Calculated properties

Ga4N3P (space group P-43m)
functional: DFT (PBEsol)
frequency of the lowest Γ-point optical mode (negative values denote imaginary frequencies): 148.9 cm-1

orthorhombic TaWN2 (space group Pmm2), (010) plane strained biaxially by -0.5%
functional: MACE-MPA-0 (machine-learned potential)
frequency of the lowest Γ-point optical mode (negative values denote imaginary frequencies): 120.8 cm-1

Al2PAs (space group Pmn21)
functional: PBE+D3(BJ)
frequency of the lowest Γ-point optical mode (negative values denote imaginary frequencies): 88.74 cm-1

tetragonal LaIrP (space group I41md), (110) plane strained biaxially by -0.75%
functional: PET-OMAD-S (machine-learned potential)
frequency of the lowest Γ-point optical mode (negative values denote imaginary frequencies): -57.71 cm-1

HfZrMo4 (space group F-43m)
functional: DFT (PBEsol)
frequency of the lowest Γ-point optical mode (negative values denote imaginary frequencies): 139.1 cm-1

half-Heusler ScAuSn (space group F-43m), uniaxial strain ∥ [001]: +1.5%
functional: DFT (PBEsol)
frequency of the lowest Γ-point optical mode (negative values denote imaginary frequencies): 158.9 cm-1

FeOCl-type TiNBr, (001) plane strained biaxially by +1.5%
functional: PET-OMAD-S+D3(BJ) (machine-learned potential)
frequency of the lowest Γ-point optical mode (negative values denote imaginary frequencies): 72.87 cm-1

cubic AgCu2Bi (space group F-43m)
functional: PET-OMat-S (machine-learned potential)
frequency of the lowest Γ-point optical mode (negative values denote imaginary frequencies): 49.88 cm-1